Calculated properties

monoclinic HfO2 (P21/c, No. 14), Hg_Hf defect, net spin 0 μB at charge 0 and 1 μB at charge -1 by hybrid DFT (HSE06) (remark: a lower electronic state was found; such energies were too low in their lab check) → vertical luminescence energy for conduction-band electron capture, initial defect charge 0 0.14 eV